Computed values

We ran r2SCAN on an In atom (bonded to 5 O; 3.17 Å from the defect) at an O vacancy (charge +2; the missing O was bonded to 3 In and 1 Zn; nearest metals Zn at 1.9 Å, In at 2.3 Å, In at 2.6 Å, In at 2.7 Å and In at 3.2 Å) in amorphous indium-zinc oxide (2:1 In:Zn) (remark: such values missed their lab check, which had only other elements; a learned potential made the glass) and found that its indium-115 quadrupolar coupling C_Q is -233 MHz and its EFG tensor asymmetry is 0.84.
We ran LAK on r2SCAN geometries on an In atom (bonded to 6 O; 3.63 Å from the defect) at an O vacancy (charge +2; the missing O was bonded to 2 In, 1 Ga and 1 Zn; nearest metals Ga at 2.0 Å, In at 2.1 Å, In at 2.5 Å, Zn at 2.6 Å and Zn at 3.2 Å) in amorphous indium gallium zinc oxide with an atomic ratio of In:Ga:Zn = 4:2:3 (remark: such values missed their lab check, which had only other elements; a learned potential made the glass) and found that its indium-115 quadrupolar coupling C_Q is 158 MHz.
We ran r2SCAN on an In atom (bonded to 5 O; to 6 O without the defect; 2.67 Å from the defect) at an O vacancy (charge +2; the missing O was bonded to 2 In, 1 Ga and 1 Zn; nearest metals Ga at 2.0 Å, Zn at 2.0 Å, In at 2.2 Å, In at 2.7 Å and In at 2.8 Å) in amorphous InGaZnO₄ with a low mass density of 5.53 g cm⁻³ (remark: such values missed their lab check, which had only other elements; a learned potential made the glass) and found that its indium-115 quadrupolar coupling C_Q is 142 MHz and its EFG tensor asymmetry is 0.31.
We ran HSE06 on r2SCAN geometries on an In atom (bonded to 6 O at 2.15 to 2.30 Å) in amorphous indium gallium zinc oxide with an atomic ratio of In:Ga:Zn = 4:1:1 (defect-free quenched configuration #1) (remark: such values missed their lab check, which had only other elements; a learned potential made the glass) and found that its indium-115 quadrupolar coupling C_Q is 166 MHz.
We ran r2SCAN with semicore states on an In atom (bonded to 5 O at 2.06 to 2.38 Å) in amorphous In-Ga-Zn oxide (In:Ga:Zn = 3:1:1) (defect-free, quenched sample 4) (remark: such values missed their lab check, which had only other elements; a learned potential made the glass) and found that its indium-115 quadrupolar coupling C_Q is 162 MHz.
We ran HSE06 on r2SCAN geometries on an In atom (neighbours O at 2.11, 2.14, 2.20 and 2.28 Å; H at 1.80 Å; nearest metal Zn at 3.19 Å; 1.76 Å from the defect) at an O vacancy holding one H (charge +1; as H on metal; the missing O was bonded to 1 In, 1 Ga and 1 Zn; nearest metals In at 1.8 Å, Zn at 2.5 Å, Ga at 2.6 Å, In at 3.2 Å and Zn at 3.4 Å) in amorphous indium gallium zinc oxide with an atomic ratio of In:Ga:Zn = 1:1:4 (remark: such values missed their lab check, which had only other elements; a learned potential made the glass) and found that its indium-115 quadrupolar coupling C_Q is -232 MHz and its EFG tensor asymmetry is 0.50.
We ran HSE06 on r2SCAN geometries on an In atom (bonded to 5 O; 2.58 Å from the defect) at interstitial H (charge +1; as a hydroxyl; nearest metals In at 2.6 Å, In at 2.6 Å, In at 2.9 Å, In at 3.0 Å and In at 3.2 Å) in amorphous In2O3 (remark: such values missed their lab check, which had only other elements; a learned potential made the glass) and found that its indium-115 quadrupolar coupling C_Q is 174 MHz.
We ran HSE06 on r2SCAN geometries on an In atom (neighbours O at 2.12, 2.13, 2.15, 2.16 and 2.20 Å; nearest metal Zn at 3.05 Å; 2.19 Å from the defect) at an O vacancy (charge +2; the missing O was bonded to 1 In, 1 Ga and 2 Zn; nearest metals In at 2.2 Å, Zn at 2.6 Å, Zn at 2.8 Å, Ga at 2.9 Å and Zn at 3.0 Å) in amorphous indium gallium zinc oxide with an atomic ratio of In:Ga:Zn = 5:1:6 (remark: such values missed their lab check, which had only other elements; a learned potential made the glass; the structure isn't a minimum in HSE06) and found that its indium-115 quadrupolar coupling C_Q is 259 MHz and its EFG tensor asymmetry is 0.29.